Li3GaP2 in I-42d, #122, no spin
functional: GGA-PBE
cell volume per atom: 16 Å³ per atom

Pb3O4 in Pbam, #55
functional: r²SCAN+rVV10
bulk modulus K: 54 GPa

Cs4SnF6 in Cm, #8
functional: rVV10
density ρ: 4.66 g cm⁻³

KCuZrSe3 in Cmcm, #63
functional: GGA-PBE
ΔE_f: -1.1 eV/atom

Ba2FeRuO6 in P63mc, #186
functional: r2SCAN meta-GGA
degree of spin polarisation of a current flowing in the best direction: 0.0 %
maximal altermagnetic spin-splitting energy: 0.00 eV
average AM spin splitting: 0.000 eV
energy of the lowest non-altermagnetic order relative to the lowest altermagnetic order: -56.9 meV per magnetic atom

Al3RhO6 in R3
functional: DD-r²SCANH with spin-orbit coupling
bandgap difference (lowest direct − fundamental, DD-r2SCANH): 0.01 eV

Ra2SnO4 in I4/mmm, #139
functional: HSE06 hybrid DFT
computed minimum direct band gap: 4.30 eV
density ρ: 8.70 g cm⁻³
signed distance to the hull of all other phases (positive above): -39 meV per atom

Fe2TiSi in Fm-3m, #225
functional: r2SCAN meta-GGA
bulk modulus K: 251 GPa

B27-TiB
functional: r2SCAN meta-GGA
density ρ: 4.60 g cm⁻³
signed distance to the hull of all other phases (positive above): -24 meV per atom
atomization energy per atom: 6.33 eV/atom
DOS(E_F): 0.45 per eV per atom
lab value: density = 4.56 g/cm³ (orthorhombic, theoretical density), cohesive energy = 279 kcal/mol, or 6.05 eV per atom (298 K)

1T-ZrSe2
functional: r²SCAN+D4
cell volume per atom: 26 Å³ per atom

Ti4Re2Cu in I4mm, #107
functional: r2SCAN meta-GGA
magnetic moment per atom: 0.0 Bohr magnetons per atom

EuRhSiH in P4/nmm
functional: r2SCAN meta-GGA
cell volume per atom: 16 Å³ per atom

Ba3Lu2O6 in R-3c
functional: r2SCAN meta-GGA
ΔE_f: -3.3 eV/atom

kagome metal CsTi3Bi5
functional: r2SCAN meta-GGA
cell volume per atom: 32 Å³ per atom

NaGaBr2F2 in Cmcm, #63
functional: r2SCAN meta-GGA
density ρ: 3.64 g cm⁻³
signed distance to the hull of all other phases (positive above): 53 meV per atom
atomization energy per atom: 3.46 eV/atom

LaPt2Si in Cmcm, compare: mixture
functional: BEEF-vdW
formation energy calculated with the BEEF-vdW functional: -1.122 eV/atom
BEEF-vdW ensemble standard deviation of the formation energy: 0.088 eV/atom
ensemble uncertainty of the reaction energy for formation from the competing phases: 7 meV per atom
fraction of the ensemble in which it is lower in energy than the mixture of competing phases: 100 %